First-principles data

Formula & Symmetry & Functional & Remark & Magnetic moment [Bohr magnetons per atom] \\
\hline
alpha-YSF & P4/nmm, #129 & r2SCAN & - & 0.00 \\
Ce4Rh3 & I-43d & r2SCAN & the magnetic order is undecided & 0.49 \\
MgTaO(PO$_4$)F$_2$ & Cmce, #64 & r2SCAN & - & 0.00 \\
CeCr$_2$B$_6$ & Immm, #71 & r2SCAN & - & 0.00 \\